{"formula": "gas-phase reaction [GaH2(vinyl)]2 → 2 GaH2(vinyl)", "xc": "a collision-limit estimate on ωB97M(2)//PBE0-D3(BJ)", "remark": "not checked against measurements", "log10 of an upper bound on the high-pressure rate constant in s⁻¹ (200 °C)": 9.4, "log10 of an upper bound on the high-pressure rate constant in s⁻¹ (300 °C)": 11.2, "log10 of an upper bound on the high-pressure rate constant in s⁻¹ (400 °C)": 12.4}
{"formula": "gas-phase reaction HfCl4(PH3) → HfCl4 + PH3", "xc": "a collision-limit estimate on r²SCAN-D4//PBE0-D3(BJ)", "remark": "not checked against measurements", "log10 of an upper bound on the high-pressure rate constant in s⁻¹ (200 °C)": 12.6}
{"formula": "gas-phase reaction GaMe2(NEt2) → GaMe2 + NEt2", "xc": "a collision-limit estimate on ωB97M(2)//PBE0-D3(BJ)", "remark": "not checked against measurements", "log10 of an upper bound on the high-pressure rate constant in s⁻¹ (200 °C)": -17.7, "log10 of an upper bound on the high-pressure rate constant in s⁻¹ (300 °C)": -11.2, "log10 of an upper bound on the high-pressure rate constant in s⁻¹ (400 °C)": -6.6}
{"formula": "the gas-phase reaction InMe2(NH2) → InMe2 + NH2", "xc": "a collision-limit estimate on ωB97M(2)//PBE0-D3(BJ)", "remark": "not checked against measurements", "log10 of an upper bound on the high-pressure rate constant in s⁻¹ (200 °C)": -18.0, "log10 of an upper bound on the high-pressure rate constant in s⁻¹ (300 °C)": -11.7, "log10 of an upper bound on the high-pressure rate constant in s⁻¹ (400 °C)": -7.3}